Q: What does MS-B86bl give for BaPd₂Au(101̄0) [R3̄m] (8.0 Å slab)?
A: The work function φ is 3.5 eV.